Calculated properties

transition-state theory on r2SCAN+rVV10 predicts that the reaction O-H* + CoCp(CO)2 → O-Co(CO)2* + CpH (CoCp(CO)2 = dicarbonyl(cyclopentadienyl)cobalt) on amorphous HfO2 with 6.7 OH/nm² (at a gas pressure of 10 Pa, in a 1.19 nm² simulation cell) (remark: this method missed its lab check on sticking probabilities; one patch of a glass that a learned potential made; other bonds change too; the saddle may be that of another motion; with estimated vibrations) has a log10 of the attempt frequency for reaction from the adsorbed state in s⁻¹ at 250 °C of 13.1 and a base-10 logarithm of the unimolecular rate constant from the adsorbed state in s⁻¹ at 250 °C of -5.8. transition-state theory on r2SCAN+rVV10 gives the reaction WF6 → WF5* + F* at a full inhibitor layer of acetylacetone (enol) (bound by Hacac → C5H7O2* + ½ H2; 2.7 per nm²), less one molecule per cell, on bare W(110) (1.48 nm² cell, gas at 10 Pa) (remark: not checked against measurements; an unconfirmed saddle; with estimated vibrations) an Arrhenius activation energy E_a with the adsorbed state as initial state, T = 400 °C of 0.07 eV, a log10 of the attempt frequency for reaction from the adsorbed state in s⁻¹ at 400 °C of 13.3, a base-10 logarithm of the unimolecular rate constant from the adsorbed state in s⁻¹ at 400 °C of 12.7, a log10 of the rate constant of the reverse reaction in s⁻¹ at 400 °C of -0.8 and a log10 γ (γ = reaction probability per collision) at 400 °C of 0.0. r2SCAN+rVV10 gives the reaction Mo(CO)6 → MoC6O6(NH2)* (in which the surface's Si-N bond parts, with what it took from the surface in brackets) on alpha-cristobalite SiO2(101) with 4.9 surface NH2 sites/nm² (A = 1.63 nm² per cell) (remark: the slab has a lower form; the surface is metastable, as it has a lower form) a product-state length of the newly formed O–Si bond of 1.64 angstrom and a product-state length of the newly formed C–N bond of 1.31 angstrom. transition-state theory on rev-vdW-DF2//r2SCAN+rVV10 gives bis(ethylcyclopentadienyl)ruthenium adsorbed on a full inhibitor layer of imidazole (bound by imidazole → C3H3N2* + ½ H2; 6.1 per nm²), less one molecule per cell, on bare copper(111) (at a gas pressure of 10 Pa, in a 1.48 nm² simulation cell) (remark: not checked against measurements; with estimated vibrations) a log10 of the equilibrium site occupancy (fraction of sites) by the intact molecule at 250 °C, neglecting reactions of -9.3. transition-state theory on rev-vdW-DF2//r2SCAN+rVV10 gives tricarbonyl(trimethylenemethane)ruthenium adsorbed on a full inhibitor layer of benzaldehyde (bound by benzaldehyde → benzaldehyde*; 2.2 per nm²) on bare TiN(100) (1.78 nm² cell, gas at 10 Pa) (remark: not checked against measurements; its electronic state is in doubt; with estimated vibrations) a log10 of the equilibrium site occupancy (fraction of sites) by the intact molecule at 250 °C, neglecting reactions of -12.8. transition-state theory on r2SCAN+rVV10 predicts that the reaction [C2H3O2]* + HfCp2Me2 → Me* + [C2H3O2]Hf(C5H5)2Me* (HfCp2Me2 = bis(cyclopentadienyl)dimethylhafnium) at a full inhibitor layer of acetic acid (bound by AcOH → C2H3O2* + ½ H2; 7.6 per nm²) on bare Ru(0001) (1.57 nm² cell, gas at 10 Pa) (remark: not checked against measurements; from a constrained structure, not a true saddle; with estimated vibrations) has an Arrhenius activation energy E_a with the adsorbed state as initial state, T = 250 °C of 4.41 eV, a log10 of the attempt frequency for reaction from the adsorbed state in s⁻¹ at 250 °C of 10.6, a base-10 logarithm of the unimolecular rate constant from the adsorbed state in s⁻¹ at 250 °C of -31.9 and a log10 γ (γ = reaction probability per collision) at 250 °C of -46.3.